Simulation summary

Calculations on an In atom occupying a Sr lattice site in cubic double perovskite strontium aluminum tantalate (1 out of 8) with r2SCAN yield a lattice constant a of 7.782 Å, a mean distance from the doped site to its 12 nearest neighbours of 2.760 Å and a change in volume per atom of -0.184 %.
Calculations on Ag$_2$In (#63) with r2SCAN yield a lattice constant a of 8.961 Å, a lattice constant b of 5.254 Å, a lattice constant c of 4.822 Å, a density of 9.671 g/cm³, a mean distance to the nearest neighbour of 2.930 Å and a shortest distance between two atoms of 2.920 Å.
Calculations on Sc2CuAg3 (P4mm) with r2SCAN yield a lattice constant a of 3.469 Å, a lattice constant c of 8.802 Å, a density of 7.479 g/cm³, a mean distance to the nearest neighbour of 2.825 Å and a mean distance from Cu to its 10 nearest neighbours of 2.827 Å.
Calculations on Ti substituting for Nb (site 2 of 2) in MnNb2S4Se2 (P3m1) (1 in 8) with rVV10 (remark: not the ground state; doubtful: the cells may differ in a second way, such as a distortion that only some of them made, so their differences needn't come from the stated change) yield a lattice constant a of 3.377 Å and a change in volume per atom of -0.770 %.
Calculations on Ga$_3$AlB$_4$N$_8$ (#6) with r2SCAN+D3(BJ) yield a lattice constant a of 4.448 Å, a lattice constant b of 2.707 Å, a lattice constant c of 11.55 Å and a β of the conventional cell of 96.48 °.
With r2SCAN, we obtain for Hf substituting for Ti in TiTaSn4 (I4/mcm) (1 in 4) a lattice constant a of 6.962 Å, a lattice constant c of 11.30 Å, a mean distance from the doped site to its 10 nearest neighbours of 3.029 Å and a change in volume per atom of 1.188 %.
With r2SCAN, we obtain for Ge substituting for Ga in a sheet of GaSF (1 in 12) a lattice constant a of 3.631 Å, a lattice constant b of 5.141 Å, a height between the outermost atoms of 4.293 Å, a mean distance from the doped site to its nearest neighbour of 1.751 Å and a change in area per atom of 1.513 %.
With r2SCAN, we obtain for MgSc2Ir (Fm-3m) a lattice constant a of 6.673 Å.